NpNa5O6 in #12, neutral vacant sodium site (VNa) (site 2 of 3), 36-atom host supercell, chemical potentials taken from the elemental phases; GGA-PBEsol; E_f: 3.82 eV
Ta2CN (11-20) in #187, 7.4 Å thin film; PET-OMAD-S (machine-learned potential); surface formation energy: 2.92 J/m2
Pd2Si in #225; GGA-PBEsol; average DOS within approximately ±0.2 eV of the Fermi level: 0.576 states/eV per atom; ⟨vF⟩: 5.513 10⁵ m/s
GaBN2 in #38; vdW-DF3-opt2; conduction-band effective mass: 0.55 m_0
CaAg2GaS4 in I-42m, (100) surface, 16.9 Å film; r²SCAN; mean distance to the closest neighbouring atom: 2.401 Å; separation of the film's two opposite outermost atomic planes: 16.29 Å; minimum interatomic distance: 2.253 Å
IrPdCoNiSi2 in Pmm2; HSE; volume: 12.2 Å³/atom
AlIn2As2Sb in #8, substitutional selenium impurity at the arsenic site (SeAs) (site 2 of 4), 25% Se doping; HSE; calculated HOMO-LUMO energy gap ΔEHL: 0.000 eV
GaRu3Sc4 (10-10) in #166, 3.9 Å thin film; HSE; work function Φ: 3.08 eV